Calculated properties

[r2SCAN+rVV10] Si-doped t-HfO₂ (P42/nmc) with 6.25% cation substitution and 3.12% of O sites vacant, the vacancies left uncompensated, stress-free, Hf₃₀Si₂O₆₂ SQS supercell, one configuration (remark: the tetragonal cell is distorted, and is tetragonal only on average; the cell is held, and may deform if free): effective IR-active phonon frequency = 149 cm^-1
[r2SCAN+rVV10] tetragonal (P42/nmc) HfO2 with Ca on 9.38% of the cation sites and compensating vacancies on 4.69% of the O sites, stress-free, one quasi-random Hf29Ca3O61 cell (remark: the tetragonal cell is distorted, and is tetragonal only on average; the cell is held, and may deform if free; nearer to cubic than to tetragonal): effective IR-active phonon frequency = 276 cm^-1